r²SCAN on r²SCAN+rVV10 geometries gives a surface Mo atom (bonded to 2 O and 10 Mo, and to N of the adsorbate; 1.1 Å below the adsorbate-free surface's top heavy atom) beside reacted imidazole (split into C3H3N2 (on Mo) and H (on Mo)) on Mo(110) with half a monolayer of O adsorbed at three-fold hollows in a (2×1) pattern (adsorption density 0.89 nm⁻²) (remark: other products may be lower) a Bader charge on Mo in the ground state of 0.83 e and a final-state Bader charge of Mo, including the core-hole charge of 0.36 e.